formula & case & method & remark & result \\
\hline
dissociation of adsorbed CH$_{2}$CCH$_{2}$ into CH$_{2}$CCH* and H* on Al-terminated θ-CuAl$_{2}$(001) & - & harmonic transition-state theory on r2SCAN+rVV10//rev-vdW-DF2 & the same calculation in rev-vdW-DF2 missed its lab check on barriers; the surface itself rearranges & log10 k$_{fwd}$ (s⁻¹) at 200 °C -1.8; log10 k$_{fwd}$ (s⁻¹) at 300 °C 0.8; log10 k$_{fwd}$ (s⁻¹) at 400 °C 2.6; log10 of the backward rate constant in site⁻¹ s⁻¹ at 300 °C and unit coverages 3.6; log10 of the reaction probability per gas-surface collision at 300 °C 0.0 \\
Si(100)-(2×1), with one NH2 and one H on each dimer, and every NH2 on the same side of the row & C atom (in C5H8O2; bonded to 2 C and O) of reacted acetylacetone (enol) (inserted into a surface Si-Si bond), coverage 0.85 per nm² & HSE06 ΔSCF on r2SCAN+rVV10 geometries & not checked against measurements; other products may be lower & ΔBE(C 1s) vs. C bound to O and 2 C in Hacac(g), with bonds of 1.31, 1.38 and 1.49 Å to heavy atoms -2.61 eV \\
symmetrical tilt grain boundary (11$\bar{2}$1)[1$\bar{1}$00] in hcp zirconium & - & r2SCAN & not checked against measurements; r2SCAN puts another bulk phase lower & interfacial work of separation 3.42 J m-2 \\
an intermediate of the gas-phase protolysis Ru(EtCp)(dmpd) + HI → Ru(EtCp)I + Hdmpd & singlet, whose only reacting bonds are the old Ru-C and the new H-C; Hdmpd: 2,4-dimethyl-1,3-pentadiene, dmpd: 2,4-dimethylpentadienyl & ωB97X-D3(BJ) & - & Ru–C distance (bond broken in the reaction) 2.13 Å; Ru–C Mayer BO (bond cleaved in the reaction) 2.56; H–I distance (bond broken in the reaction) 2.60 Å; H–I Mayer BO (bond cleaved in the reaction) 0.20; distance between the Ru and I atoms that become bonded in the reaction 4.04 Å; Ru-I MBO (bond formed on reaction) 0.08 \\